Computed values

[HSE06-D3(BJ)//r2SCAN+rVV10 with a ωB97M-V cluster correction] α-cristobalite SiO2(101) surface with 4.9 single silanols/nm², etch step (*O)3SiF + CF4(g) → (*O)2SiF2 + *OCF3 (CF4 breaking the Si-O back bond), lateral cell size: 1.63 nm² (remark: not checked against measurements): E_ads = E(surface + reactant) − E(surface) − E(reactant) = -0.18 eV, product energy relative to the separated reactants = 0.45 eV
[ωB97X-D3(BJ)] the gas-phase ligand exchange SiCl(CH3)3 + AlH3 → SiH(CH3)3 + AlH2Cl: d(Si-Cl) for the reacting bond of reactant 1 = 2.08 angstrom, Mayer bond order of the first reactant's reacting silicon–chlorine bond = 1.09, Si partial charge in the first reactant (Hirshfeld scheme) = 0.39 e, Al–H interatomic distance for the bond undergoing reaction in the second reactant = 1.59 angstrom, MBO of the reacting Al–H bond in reactant 2 = 0.95, Hirshfeld (stockholder) charge of aluminum in the second reactant = 0.49 e
[rev-vdW-DF2] CHNH2* on γ-TiAl(110) with Al termination (remark: this method missed its lab check): energy of formation from CH4(g), NH3(g) and H2(g) = 1.03 eV
[r2SCAN ΔSCF on r2SCAN+rVV10 geometries] bare alpha-Al2O3 (0001), surface Al atom (bonded to 6 O; 0.7 Å below the adsorbate-free surface's top heavy atom) beside reacted HCOOH (split into CHO2 (on Al) and H (on O)), θ = 0.73 nm⁻² (remark: its calibration, in a metal, may not carry over; other products may be lower): Al 2p3/2 BE (vs. E_vac of the adsorbate-free surface, one-point calibration to experiment) = 78.75 eV
[scalar-relativistic LDA] free pair of neutral scandium and technetium atoms, lowest state identified, atoms colliding head-on, vs. initial relative kinetic energy (remark: not checked against measurements): closest-approach distance at 1 eV = 1.492 angstrom, closest-approach distance at 3 eV = 1.452 angstrom, closest-approach distance at 10 eV = 1.357 angstrom, closest-approach distance at 30 eV = 1.211 angstrom, closest-approach distance at 100 eV = 0.998 angstrom, closest-approach distance at 300 eV = 0.797 angstrom
[r2SCAN + T-matrix and Boltzmann transport] rhombohedral ZnInGaO4 (space group R3m), point defect Mg_{In}, orientationally averaged, ordered configuration, 1×10²⁰ cm⁻³ defects in the +1 charge state, without scattering by free carriers (remark: this method missed its lab check on dopants that give free carriers; the defect's scattering is probably a little low; the real, disordered material conducts heat much less well): lattice thermal conductivity (LTC) at T = 200 K = 28.6 W/m·K, lattice thermal conductivity (LTC) at T = 400 K = 13.8 W/m·K, lattice thermal conductivity (LTC) at T = 600 K = 9.30 W/m·K
[PBE0-D3(BJ)/SMD//B3LYP-D4] cleavage of the Al–O bond by aqueous HF2⁻ in the AlF2(H2O)-OAl(OH)2(H2O) cluster model of Al2O3, pathway with the entering group first bound to the metal, at 1 M etchant with 3 more explicit waters (remark: this method missed its lab check; the metal has fewer neighbors than in many solids, so may react far more easily than its film; the metal may hold too few waters; ωB97M-V's barriers on metals are below measured ones; forms with a further bridge, which can be much lower, were left out): largest free energy barrier at 25 °C measured from the reactants or any preceding minimum = 25.0 kJ mol⁻¹, log10 of the Eyring rate constant per bond (s⁻¹) at 25 °C and 1 M etchant = 8.4
[r2SCAN+rVV10] isolated Cu adatom on one Rh layer pseudomorphic with Ir(111) (remark: not checked against measurements; the program warned about an electronic state; the added element's arrangement is assumed): adatom migration barrier for hopping in the most favorable direction = 0.128 eV